Simulation summary

Task: estimate the r2SCAN+rVV10 result for the reaction O-H* + Hf(NEtMe)4 → O-Hf(NEtMe)3* + HNEtMe (Hf(NEtMe)4 = tetrakis(ethylmethylamido)hafnium) at a full inhibitor layer of ethanol (bound by EtOH + OH* → C2H5O* + H2O; 5.9 per nm²), less one molecule per cell, on amorphous HfO2 surface with an OH density of 6.7 nm⁻² (surface cell area 1.19 nm²) (remark: not checked against measurements; crowded by its periodic images; one patch of a glass that a learned potential made).
Answer: Ea from the adsorbed state 2.20 eV

Q: What does optB88-vdW//r2SCAN+rVV10 give for the reaction [C2H3O2]* + RuCpEt(CO)2 → [C2H3O2]Ru(C5H5)Et(CO)* + CO (RuCpEt(CO)2 = dicarbonyl(cyclopentadienyl)(ethyl)ruthenium) at a full inhibitor layer of acetic acid (bound by AcOH → C2H3O2* + ½ H2; 5.6 per nm²), less one molecule per cell, on bare TiN(100) (1.78 nm² cell) (remark: not checked against measurements; from a constrained structure, not a true saddle)?
A: The ΔETS (vs. separated reactants) is 2.19 eV and the Ea from the adsorbed state is 3.55 eV.